hydroxylated (101) face of α-cristobalite SiO2 with 4.9 OH nm⁻² present as single silanols, band of the antisymmetric O-C stretch of CH bonded to two O (mixed with the bend of CH bonded to two O; one mode per cell) at the reacting site after the step O-Ru(C5H5)* + HCOOH → O-Ru(O2CH)* + CpH (earlier: RuCp2 binds at O-H and loses Cp as CpH), 1.6 nm² supercell
functional: rev-vdW-DF2
remark: not checked against measurements; the product may have lower forms
surface-normal component of the infrared intensity per cell: 0.1 km/mol

the reaction RhF6* → RhF5* + F* on Al/Rh-terminated RhAl(110) precovered with 15.8 Al per nm², 1.01 nm² cell
functional: RPBE//rev-vdW-DF2
remark: the surface itself rearranges; only an estimate, as no saddle converged; a reactant or product has no intact minimum
Ea,app (from the gas-phase reactant): -8.08 eV

atomic F adsorbed on IrSi(011) (indexed with b < a < c, Si termination) pre-dosed to 5.1 F per nm², 1.57 nm² surface supercell
functional: rev-vdW-DF2
remark: the surface itself rearranges; the layer rearranges into a higher form than its reference, and a lower one may exist; an adsorbed state may be short-lived
Bader charge on the adsorbate (net): -0.84 e
change in work function due to adsorption: 0.06 eV
top harmonic vibrational frequency of the adsorbed species: 657 cm-1

Ge (Fd-3m), Hf on Ge's site at the Lomer edge dislocation, Burgers vector 1/2⟨110⟩, line along ⟨110⟩, glide plane (001), core structure: 5/7 ring, one defect per 16.1 Å of line
functional: r2SCAN
remark: the crystal between the cell's cores is strongly sheared
dNN(Hf), bulk, q = 0: 2.61 Å
Löwdin atomic charge on Hf in the bulk (q = 0): 0.92 e
ΔV_rel (bulk, q = 0): 14.4 Å3

bare tetragonal SrTiO3(001), SrO-ended, ordered monolayer of the carboxylic acid C11H5F17O2 (R-COOH → RCOO* + H*, R = 1H,1H,2H,2H-perfluorodecyl, H* on a surface anion), 1.65 molecules/nm², 1 per cell
functional: r2SCAN+rVV10 on rev-vdW-DF2 geometries
remark: not checked against measurements
energy change per molecule on reaction of the gas with the uncoated surface (negative if energy is released): -3.53 eV

hydroxylated monoclinic HfO2(-111) with terminal and bridging OH densities of 2.3 and 2.3 nm⁻² respectively, band of the symmetric Hf-O stretch of OH bonded to two Hf (one mode per cell) at the reacting site after the step O-H* + MoOCl4 → O-MoOCl3* + HCl, 1.3 nm² supercell
functional: r2SCAN+rVV10
remark: not checked against measurements; other bonds also changed, which the equation doesn't show; the product may have lower forms; less sure, as it couples to atoms that were held
surface-normal component of the infrared intensity per cell: 3.9 km/mol

the second transition state in the aqueous cleavage of the Si-O bond of Si(CH3)(OH)2-OSi(OH)3 (a cluster model of a low-k organosilicate) by OH⁻ with N(CH3)4⁺, 3 further explicit waters, etchant at 1 mol/L, its parts already together, associative path; at this point: Si-O breaks
functional: B3LYP-D4/C-PCM
interatomic distance r(Si-O) for the bond to the departing group: 2.317 Å
imag. freq. (abs. value): 156 cm-1

bond-breaking step RuO4* → RuO3* + oxygen adatom on ruthenium (10-15) with a preadsorbed CO density of 8.9 nm⁻², 1.35 nm² surface supercell
functional: harmonic transition-state theory on rev-vdW-DF2
remark: this method missed its lab check on clean surfaces' barriers; the barrier may be too high, as the path starts above the reactants' lowest state; the layer rearranges into a higher form than its reference, and a lower one may exist; the search may have missed a lower arrangement of the layer; the saddle is mainly another motion than the bond's breaking; may be too fast, as any rise to the separated fragments isn't counted
decadic logarithm of the reactive sticking coefficient at 300 °C in the absence of blocking by the layer: 0.0

adsorbate-free Nb(110), reaction WCl5 → WCl4* + Cl* (dissociative adsorption), surface cell area 1.23 nm²
functional: transition-state theory on rev-vdW-DF2//r2SCAN+rVV10
remark: r2SCAN+rVV10 missed its lab check on barriers
common logarithm of the rate constant in s⁻¹ for the adsorbed reactant to cross the barrier at 100 °C: 11.5
common logarithm of the rate constant in s⁻¹ for the adsorbed reactant to cross the barrier at 200 °C: 11.8
common logarithm of the rate constant in s⁻¹ for the adsorbed reactant to cross the barrier at 300 °C: 11.9
common logarithm of the rate constant in s⁻¹ for the adsorbed reactant to cross the barrier at 400 °C: 12.1

SrF2 (211) surface (Fm-3m), CaF2-type, F site 2.29 Å beneath the outermost atom of a 15.4 Å slab, each surface terminated by Sr and F, cut across a 1.18 Å interplanar gap, relaxed in a 1×1 surface unit cell
functional: r2SCAN
remark: the clean faces are a reconstruction, which may need heat to form
outward displacement from the ideal bulk position: -0.08 Å
lateral atomic relaxation from the bulk-truncated position: 0.02 Å
Bader charge: -0.86 e
d_min(F-Sr): 2.463 Å

indium gallium oxide (amorphous, 1 In per 5 Ga), metal atom (of those within 4 Å) whose 1s level changes most at interstitial H (charge +1)
functional: LAK on r2SCAN geometries
remark: such values missed their lab check, which had only other elements; a learned potential made the glass; some sites include a lasting rearrangement of the glass
¹¹⁵In C_Q magnitude (mean of 8 In sites): 245 MHz
¹¹⁵In C_Q magnitude (min. of 8 In sites): 188 MHz
largest absolute ¹¹⁵In quadrupole coupling constant C_Q among 8 sites where the atom is In: 355 MHz
1σ scatter of absolute ¹¹⁵In C_Q values over 8 sites occupied by In: 55 MHz
¹¹⁵In NMR quadrupolar coupling magnitude abs(C_Q), averaged over the 3 sites with 5 In–O bonds each: 223 MHz
¹¹⁵In NMR quadrupolar coupling magnitude abs(C_Q), averaged over the 5 sites with 6 In–O bonds each: 258 MHz

aqueous [Sn(H3SiO4)(OH)(H2O)2], seesaw, singlet, ligand bound by 1 O, protonated at O ×3; ligand, in any protonation state: silicate
functional: ωB97M-V/SMD//B3LYP-D4 with no outer waters
IAO partial charge of Sn: 1.11 e
total IAO charge on coordinated H3SiO4: -0.72 e
net IAO charge on coordinated hydroxide: -0.55 e
average net charge per water ligand from IAO population analysis: 0.08 e
charge of the most positive hydrogen atom in the intrinsic atomic orbital basis: 0.425 e

amorphous In-Zn oxide (In:Zn = 1:2), O atom (neighbours Zn at 1.93 Å (which has 4 O), In at 2.05 Å (5 O), In at 2.13 Å (6 O); 3.23 Å from the defect) at an O vacancy (charge +2; the missing O was bonded to 3 Zn; nearest metals Zn at 2.1 Å, Zn at 2.2 Å, Zn at 2.8 Å, Zn at 2.8 Å and Zn at 3.2 Å)
functional: r2SCAN with a full core hole
remark: such values missed their lab check; a learned potential made the glass
E_onset(with defect) − E_onset(without defect) for the same atom's O K-edge absorption: -0.37 eV
O K-edge absorption centroid shift relative to the same atom without the defect: 0.02 eV

Si3Ge (P-4m2) with N on 2.08% of the Ge sites (2.5×10²⁰ cm⁻³), ordered alloy, periodic array of neutral dopants, at the undoped r2SCAN lattice, site symmetry m, no spin-orbit coupling
functional: LAK on r2SCAN geometries
remark: not checked against measurements; another form is close in energy, and other methods may prefer it
total magnetic moment per dopant: 1 μ_B
site-projected magnetic moment of N: 0.06 μ_B
magnetic moment on the nearest neighbors of N: 0.26 μ_B

the reaction Ir(CH2CHCH2)3* → Ir(CH2CHCH2)2(CH2CHCH)* + H* on Ir(111)
functional: r2SCAN+rVV10//rev-vdW-DF2
remark: the same calculation in rev-vdW-DF2 missed its lab check
barrier height from the adsorbed reactant to the transition state: 0.15 eV
Ea,app (from the gas-phase reactant): -1.56 eV

solid Mn(hmds)2(thf)2, molecular solid, space group: P21/c, formula units per primitive cell: 4
functional: PBE0-D4//rev-vdW-DF2
remark: the same calculation in rev-vdW-DF2 missed its lab check on differences between like compounds
ΔE_sub (static, no vibrations): 132.2 kJ/mol
enthalpy of sublimation at 298 K, estimated as the static sublimation energy minus 2RT: 127.3 kJ/mol
ΔE_disp (D4 part of the static sublimation energy): 147.1 kJ/mol